Computed values

[r²SCAN + SOC] RbCu2TaTe4 (Ama2) (remark: The undoped crystal's own electrons and holes change the coefficient by 10 μV/K or more up to 10¹⁸ per cm³ at 900 K, and the second set's often at heavier doping and lower temperature too. Those values hang on the gap, and on giving electrons and holes the same relaxation time. r2SCAN usually makes a gap too narrow. HSE06 gives these bands a gap of 1.70 eV): thermoelectric power of the undoped crystal at 900 K with density-of-states scattering = 613 μV K⁻¹
[r²SCAN] tetragonal FeZr2: first moment of the normalized zirconium partial phonon density of states = 126 cm^-1, first moment of the normalized iron partial phonon density of states = 159 cm^-1
[r²SCAN+rVV10] Ag2HgSe3SiTe (Cm) (remark: may be too low, without LO-TO splitting): highest phonon frequency ω_max = 429 cm^-1
[r²SCAN+rVV10] gallium(III) telluride (I4_1md) (remark: without LO-TO splitting): maximum zone-center phonon frequency (no LO-TO splitting) = 257 cm^-1
[r²SCAN] trirutile zinc tantalate, for T = 300 K: a-axis phonon thermal conductivity κph = 4.6 W/m·K, lattice thermal conductivity along the b axis = 4.6 W/m·K, κL,c = 4.1 W/m·K
[r²SCAN] BaZn2(PO4)2 (P21/c): low-frequency dielectric constant = 7.0
[r²SCAN+U+rVV10] Br6K3V (R-3c): root mean square atomic displacement (K, ∥ c, 298 K) = 0.195 Å, root mean square atomic displacement (K, ⊥ c, 298 K) = 0.167 Å, root mean square atomic displacement (V, ∥ c, 298 K) = 0.139 Å, root mean square atomic displacement (V, ⊥ c, 298 K) = 0.118 Å, root mean square atomic displacement (Br, ∥ c, 298 K) = 0.168 Å, root mean square atomic displacement (Br, ⊥ c, 298 K) = 0.153 Å
[r²SCAN] GaLaOSe2 (Pca2_1): constant-volume specific heat capacity at 298 K = 0.299 J g⁻¹ K⁻¹